Simulation summary

According to revPBE, the (1 1 1) surface of diamond cubic Si (space group Fd$\bar{3}$m) (H-passivated thin film, t = 9.4 Å) (remark: doubtful: it includes the strain energy of another functional's geometry) has an E$_{surf}$ with the bulk solid and H$_{2}$ molecules as reference states of 0.119 J/m2.
According to vdW-DF-cx, a v$_\text{Cd}^{×}$ center (site 1 of 2) in cadmium zinc selenide CdZn$_{2}$Se$_{3}$ (space group P3m1) (supercell size: 48 atoms) (remark: doubtful) has a total magnetization of the cell of 0.030 μB.
At the HSEsol level, ZnMgSSe (space group P3m1) shows a theoretical E$_{gap}$ of 2.85 eV.
At the GGA-PBE level, a C$_\text{Si}^{×}$ center (site 2 of 3) in V$_{2}$Si$_{3}$C$_{5}$ (space group P3m1) (supercell size: 40 atoms) shows an average DOS within approximately ±0.4 eV of the Fermi level of 0.384 states/eV per atom, a spin polarization P close to the Fermi level of 9.05 %, a total magnetization of the cell of 1.379 μB and a max. atomic spin moment m$_{s}$ of 0.204 μB.
According to HSE, a 2D slab of CuHFCl (space group R3m) (3 layers thick) (remark: doubtful: the step to a band edge, which was taken from another method's bands, may not hold here) has a theoretical E$_{gap}$ of 0.00 eV.
According to GGA-PBEsol, ordered InTe$_{0.5}$S$_{0.5}$ (space group Pmn2$_{1}$) has a cell volume per atom of 26.9 Å³/atom.
At the LDA level, a neutral In vacancy (site 2 of 7) in In7P2As5 (space group R3m) (42-atom cell, from the pure elements) (remark: doubtful: it includes the strain energy of another functional's geometry) shows an E$_{f}$ of 3.73 eV.
At the PBE+D3(BJ) level, As$_{2}$Te$_{3}$ (space group C2/m) shows an avg. interlayer spacing of 6.990 Å.